Calculated properties

Calculations on hexagonal B2PbTi2 [P-6m2] with GGA-PBEsol yield a volumetric mass density of 8.27 g/cm³, a decomposition energy ΔEd (compound minus competing phases) of 7 meV/atom and a total DOS at the Fermi energy of 0.42 per eV per atom.
With r2SCAN+rVV10, we obtain for monoclinic sodium tellurate(IV) [P21/c] a volumetric mass density of 4.39 g/cm³, a decomposition energy ΔEd (compound minus competing phases) of -53 meV/atom and a cohesive energy Ec of 3.89 eV/atom.
With r²SCAN, we obtain for rhombohedral CaGd3N8Tb4 [R-3m] a volumetric mass density of 8.63 g/cm³, a decomposition energy ΔEd (compound minus competing phases) of 30 meV/atom and a total DOS at the Fermi energy of 0.32 per eV per atom.
Calculations on cubic In2MnO4 [Fd-3m] with r2SCAN+U yield a volumetric mass density of 6.25 g/cm³ and a decomposition energy ΔEd (compound minus competing phases) of -6 meV/atom.